Computed values

Crystal  Case  Method  Remark  Magnetic moment per atom [μB per atom]
CdI2-type FeBr2  ultrathin sheet, 1L nanosheet  DFT-LDA  -  1.3
rock-salt NiO  -  optB86b-vdW  not the ground state; doubtful  0.7